At the MACE-MPA-0 (machine-learned potential) level, Cl6 Cs2 Ir1 Rb1 (Fm-3m) shows a ΔE$_f$ of -1.53 eV/atom.
At the SG4 level, ordered Ba$_{0.25}$Sr$_{0.5}$Ca$_{0.25}$Se$_{0.75}$S$_{0.25}$ (Pm) (remark: doubtful: it includes the strain energy of another functional's geometry) shows a ΔE$_f$ of -1.97 eV/atom.
At the r2SCAN+rVV10 level, Ag1 Cu3 (I4/mmm) shows a ΔE$_f$ of 0.10 eV/atom.
According to HSE06+D3(BJ), ordered Nb$_{0.5}$Ta$_{0.5}$S$_{1.5}$Te$_{0.5}$ (P3m1) has a ΔE$_f$ of -1.04 eV/atom.
According to vdW-DF3-opt1, Au1 Ba2 Cd3 Ge4 (C222) has a ΔE$_f$ of -0.45 eV/atom.
At the r2SCAN+SOC level, Cu1 Ga2 Hf1 Pd1 (I-4m2) shows a ΔE$_f$ of -0.38 eV/atom.
At the MACE-MPA-0 (machine-learned potential) level, stannite-type Cu$_2$CdSnSe$_4$ shows a ΔE$_f$ of -0.38 eV/atom.
At the vdW-DF-C09 level, B3 Ga1 O12 Sc4 (P-1) (remark: doubtful: it includes the strain energy of another functional's geometry) shows a ΔE$_f$ of -2.83 eV/atom.